Computed values

compound  symmetry  case  theory  remark  result
InGa7As8  F-43m  -  r2SCAN meta-GGA  -  rms vibrational amplitude of indium along a single axis at T = 298 K 0.099 angstrom; rms vibrational amplitude of gallium along a single axis at T = 298 K 0.094 angstrom; rms vibrational amplitude of arsenic along a single axis at T = 298 K 0.087 angstrom
Ta2Si  I4/mcm  -  r2SCAN meta-GGA  -  volume 16 Å³/atom
calcium metatantalate (CaTa$_2$O$_6$)  #12  -  r2SCAN meta-GGA  -  specific heat at constant volume at 298 K 0.339 J g⁻¹ K⁻¹
calcium zirconium borate (CaZr(BO$_3$)$_2$)  #148  -  r2SCAN meta-GGA  -  shortest B–O bond length 1.38 angstrom; shortest Zr–O bond length 2.10 angstrom; shortest Ca–O bond length 2.40 angstrom
half-Heusler ZrCoSb  F-43m  -  r2SCAN meta-GGA  -  max. polar LO freq. 288 cm⁻¹
ScRhSi$_2$  #62  -  r2SCAN meta-GGA  -  plasma frequency 2.5 eV; v$_F$,rms 0.48 ×10⁶ m/s; density of states at the Fermi level for both spins 0.16 per eV per atom; electron-phonon coupling parameter λ$_{ep}$ 0.22; λ$_{tr}$ 0.25; phonon energy at 50% of the integrated transport EPC strength λ$_{tr}$ 24 meV
AlVSbO$_6$  #102  -  r²SCAN+U  -  rms vibrational amplitude of aluminum along a single axis at T = 298 K 0.057 angstrom; rms vibrational amplitude of vanadium along a single axis at T = 298 K 0.053 angstrom; rms vibrational amplitude of antimony along a single axis at T = 298 K 0.048 angstrom; rms vibrational amplitude of oxygen along a single axis at T = 298 K 0.064 angstrom
Cu2GeO3  Cc  -  r2SCAN meta-GGA  -  rms vibrational amplitude of copper along a single axis at T = 298 K 0.139 angstrom; rms vibrational amplitude of germanium along a single axis at T = 298 K 0.095 angstrom; rms vibrational amplitude of oxygen along a single axis at T = 298 K 0.116 angstrom
RhTaO$_4$  #109  for T = 600 K  r2SCAN meta-GGA  -  percentage ratio of third-order to harmonic forces under classical thermal sampling 20; percentage contribution of four-phonon processes to the scattering of heat-carrying phonons 9; 100 × κ$_C$/(κ$_P$ + κ$_C$) 8
Cu$_2$ZnO$_4$  #160  for T = 600 K  r2SCAN meta-GGA  -  κ$_L$ 7.7 W/(m K); lattice thermal conductivity without isotope scattering 7.8 W/(m K); lattice thermal conductivity κ$_L$ for 100 nm grains 5.1 W/(m K); lattice thermal diffusivity 2.0 mm²/s; C$_V$ per unit volume 3.84 MJ/(m³ K); heat-capacity-weighted relative anharmonic linewidth (% of phonon frequency) 3.1
ZnSnAs2  R3m  -  r²SCAN+rVV10  without LO-TO splitting  ω$_{max}$(Γ) 246 cm⁻¹
zinc telluride (ZnTe)  -  for T = 300 K  r²SCAN+rVV10  -  percentage ratio of third-order to harmonic forces under classical thermal sampling 21; percentage contribution of four-phonon processes to the scattering of heat-carrying phonons 26; 100 × κ$_C$/(κ$_P$ + κ$_C$) 1